DFT results

## CoVO3 (space group R-3)
GGA-PBEsol results
remark: doubtful
lowest optical phonon frequency at Γ (imaginary shown as negative): 169.0 cm-1

## AuHf4Ir (space group P4/mmm), +3% strain along the [001] axis, no transverse cell relaxation
PET-OMat-S (machine-learned potential) results
lowest optical phonon frequency at Γ (imaginary shown as negative): 57.90 cm-1

## ScInSe2 (space group R-3m)
r2SCAN meta-GGA results
lowest optical phonon frequency at Γ (imaginary shown as negative): 43.27 cm-1

## CdI2-type SiS2 (space group P-3m1), +0.5% uniaxial strain along [11-20]
rev-vdW-DF2 results
lowest optical phonon frequency at Γ (imaginary shown as negative): 228.1 cm-1
average lattice thermal conductivity at 300 K: 21.78 W/m·K
phonon thermal conductivity perpendicular to the c-axis at 300 K: 31.25 W/m·K
c-axis lattice thermal conductivity at 300 K: 2.850 W/m·K
average lattice thermal conductivity of the isotopically pure crystal at 300 K: 22.06 W/m·K

## Mo2SSeTe2 (space group Pm)
r2SCAN+rVV10 results
lowest optical phonon frequency at Γ (imaginary shown as negative): 106.5 cm-1

## two-layer pseudowollastonite (calcium metasilicate), (001) in-plane biaxial strain of +1%
r2SCAN meta-GGA results
lowest optical phonon frequency at Γ (imaginary shown as negative): 69.16 cm-1
mean high-frequency relative permittivity: 2.704
isotropically averaged refractive index n(λ → ∞): 1.644
observed: unstrained CaSiO3 (α, pseudowollastonite, C2/c): refractive index = 1.615

## Ag2InMgZr8 (space group I4/mmm), fixed MgInZr8Cu2 cell
GGA-PBEsol results
lowest optical phonon frequency at Γ (imaginary shown as negative): 73.83 cm-1

## FrKBr2 (space group R-3m), on the lattice of FrKI2
HSE06 hybrid DFT results
lowest optical phonon frequency at Γ (imaginary shown as negative): 27.46 cm-1